DFT (PBEsol) gives Nb$_4$NiPt (P2/m, #10) an average volume per atom of 15.8 Å³/atom.
HSE03 gives the (11$\bar{2}$0) surface plane of NaN$_3$ (sodium azide) (R$\bar{3}$m, #166) (10.9 Å thick) a calculated min. direct gap of 5.000 eV.
DFT (r2SCAN) predicts that scheelite-type BaWO4 (I41/a) has a ΔE$_f$ of -2.88 eV/atom. Experiment gives it a formation enthalpy of -402 kcal/mol (298 K).
hybrid DFT (HSE06) predicts that Fe$_6$Pd$_3$PtNi$_4$ (P1, #1) has a calculated band gap of 0.00 eV.